DFT results

PBEsol ΔSCF on r2SCAN+rVV10 geometries gives a surface Hf atom (bonded to 6 O, and to S of the adsorbate; 1.1 Å below the adsorbate-free surface's top heavy atom) beside intact adsorbed H2S on hydroxylated monoclinic HfO$_2$ (001) facet with 7.6 μ-OH groups per nm² (surface coverage 0.95 nm⁻²) (remark: its lab check passed, but had no case like this; less sure for a transition metal in a compound) a Hf 4f7/2 CLS relative to the substrate component of -0.01 eV.